compound  space group  method  result
AcInF6  Fm-3m, cubic  r2SCAN meta-GGA  mean Bader charge on indium atoms 2.24 e; mean Bader charge on actinium atoms 2.53 e; mean Bader charge on fluorine atoms -0.79 e
Y4Sb2Te  I-42d, tetragonal  r2SCAN+rVV10  mean Bader charge on yttrium atoms 1.45 e; mean Bader charge on antimony atoms -2.04 e; mean Bader charge on tellurium atoms -1.71 e
ZrCuZn  P6_3/mmc, hexagonal  r2SCAN meta-GGA  mean Bader charge on zirconium atoms 1.24 e; mean Bader charge on copper atoms -0.75 e; mean Bader charge on zinc atoms -0.49 e
La6FeGe2  P-62m, hexagonal  r2SCAN meta-GGA  mean Bader charge on lanthanum atoms 0.89 e; mean Bader charge on iron atoms -1.53 e; mean Bader charge on germanium atoms -1.90 e
Na2TiSiS5  Cmc2_1, orthorhombic  r2SCAN meta-GGA  mean Bader charge on sodium atoms 0.87 e; mean Bader charge on titanium atoms 1.83 e; mean Bader charge on silicon atoms 2.65 e; mean Bader charge on sulfur atoms -1.25 e
C6H6BrClKNO3S  P2_1/c, monoclinic  r2SCAN+rVV10  mean Bader charge on potassium atoms 0.89 e; mean Bader charge on carbon atoms -0.02 e; mean Bader charge on oxygen atoms -1.35 e; mean Bader charge on nitrogen atoms -1.29 e; mean Bader charge on hydrogen atoms 0.26 e; mean Bader charge on sulfur atoms 3.16 e
TiPt14Cu  P4/mmm, tetragonal  r2SCAN meta-GGA  mean Bader charge on titanium atoms 1.70 e; mean Bader charge on platinum atoms -0.16 e; mean Bader charge on copper atoms 0.50 e
Y5PSe5  C2/m, monoclinic  r2SCAN+rVV10  mean Bader charge on yttrium atoms 1.83 e; mean Bader charge on phosphorus atoms -2.06 e; mean Bader charge on selenium atoms -1.42 e
L12 HfAl3  Pm-3m  r2SCAN meta-GGA  mean Bader charge on hafnium atoms 0.68 e; mean Bader charge on aluminum atoms -0.23 e
Cu4AlS4  I-42m, tetragonal  r2SCAN meta-GGA  mean Bader charge on copper atoms 0.53 e; mean Bader charge on aluminum atoms 2.34 e; mean Bader charge on sulfur atoms -1.11 e
Ti2PdPtCu2Al2  P-4m2, tetragonal  r2SCAN meta-GGA  mean Bader charge on titanium atoms 1.47 e; mean Bader charge on palladium atoms -2.05 e; mean Bader charge on platinum atoms -2.62 e; mean Bader charge on copper atoms -0.70 e; mean Bader charge on aluminum atoms 1.57 e
Ba3SrAu4  Im-3m  r2SCAN meta-GGA  mean Bader charge on barium atoms 1.22 e; mean Bader charge on strontium atoms 1.38 e; mean Bader charge on gold atoms -1.26 e
AlSn4  P2/c  r2SCAN meta-GGA  mean Bader charge on aluminum atoms 0.69 e; mean Bader charge on tin atoms -0.17 e
Cu2GeTe2  C2/c, monoclinic  r2SCAN+rVV10  mean Bader charge on copper atoms 0.16 e; mean Bader charge on germanium atoms 0.36 e; mean Bader charge on tellurium atoms -0.34 e
CuCo2Cl6  C2/c, monoclinic  r2SCAN+U+rVV10  mean Bader charge on copper atoms 1.00 e; mean Bader charge on cobalt atoms 1.23 e; mean Bader charge on chlorine atoms -0.58 e
Ca2MgIn6  P6/mmm  r2SCAN meta-GGA  mean Bader charge on calcium atoms 1.30 e; mean Bader charge on magnesium atoms 1.34 e; mean Bader charge on indium atoms -0.66 e
Hf2Zr3NbN6  C2/m, monoclinic  r2SCAN meta-GGA  mean Bader charge on hafnium atoms 2.16 e; mean Bader charge on zirconium atoms 1.97 e; mean Bader charge on niobium atoms 1.52 e; mean Bader charge on nitrogen atoms -1.96 e
KLiSe  P4/nmm, tetragonal  r2SCAN meta-GGA  mean Bader charge on potassium atoms 0.78 e; mean Bader charge on lithium atoms 0.88 e; mean Bader charge on selenium atoms -1.65 e
SrMg5Ga2  Immm  r2SCAN meta-GGA  mean Bader charge on strontium atoms 1.35 e; mean Bader charge on magnesium atoms 1.09 e; mean Bader charge on gallium atoms -3.41 e
YPtGeSi  Cmcm  r2SCAN meta-GGA  mean Bader charge on yttrium atoms 1.76 e; mean Bader charge on platinum atoms -2.21 e; mean Bader charge on germanium atoms -0.68 e; mean Bader charge on silicon atoms 1.13 e
Rb4BiPu3Se8  R-3m, rhombohedral  r2SCAN+rVV10  mean Bader charge on rubidium atoms 0.79 e; mean Bader charge on bismuth atoms 1.20 e; mean Bader charge on plutonium atoms 1.74 e; mean Bader charge on selenium atoms -1.20 e
ZrPdAl2  Cmcm  r2SCAN meta-GGA  mean Bader charge on zirconium atoms 1.42 e; mean Bader charge on palladium atoms -3.09 e; mean Bader charge on aluminum atoms 0.83 e
La2IrPd3As4  P-4m2, tetragonal  r2SCAN meta-GGA  mean Bader charge on lanthanum atoms 1.64 e; mean Bader charge on iridium atoms -0.73 e; mean Bader charge on palladium atoms -0.43 e; mean Bader charge on arsenic atoms -0.31 e
Bi6SnO12  R-3  r2SCAN meta-GGA  mean Bader charge on bismuth atoms 2.03 e; mean Bader charge on tin atoms 2.57 e; mean Bader charge on oxygen atoms -1.23 e
MoPd3Pt12  P4/mmm, tetragonal  r2SCAN meta-GGA  mean Bader charge on molybdenum atoms 1.32 e; mean Bader charge on palladium atoms 0.16 e; mean Bader charge on platinum atoms -0.15 e
Ca3Rh2Zn9  Immm, orthorhombic  r2SCAN meta-GGA  mean Bader charge on calcium atoms 1.37 e; mean Bader charge on rhodium atoms -0.92 e; mean Bader charge on zinc atoms -0.25 e
Rb2LiGaBi2  Ibam, orthorhombic  r2SCAN+rVV10  mean Bader charge on rubidium atoms 0.71 e; mean Bader charge on lithium atoms 0.87 e; mean Bader charge on gallium atoms 0.21 e; mean Bader charge on bismuth atoms -1.25 e
Sc3AuC  Pm-3m, cubic  r2SCAN meta-GGA  mean Bader charge on scandium atoms 1.62 e; mean Bader charge on gold atoms -2.53 e; mean Bader charge on carbon atoms -2.32 e
SrCa6Zn2  C2/m, monoclinic  r2SCAN meta-GGA  mean Bader charge on strontium atoms 1.11 e; mean Bader charge on calcium atoms 0.82 e; mean Bader charge on zinc atoms -3.01 e
MgSiTeO6  P-31c  r2SCAN meta-GGA  mean Bader charge on magnesium atoms 1.79 e; mean Bader charge on silicon atoms 3.32 e; mean Bader charge on tellurium atoms 3.47 e; mean Bader charge on oxygen atoms -1.43 e
CaCoFeF6  P4_2nm, tetragonal  r2SCAN+U  mean Bader charge on calcium atoms 1.69 e; mean Bader charge on cobalt atoms 1.56 e; mean Bader charge on iron atoms 1.61 e; mean Bader charge on fluorine atoms -0.81 e
HfTa2Nb3  P4/mmm, tetragonal  r2SCAN meta-GGA  mean Bader charge on hafnium atoms 0.64 e; mean Bader charge on tantalum atoms -0.14 e; mean Bader charge on niobium atoms -0.12 e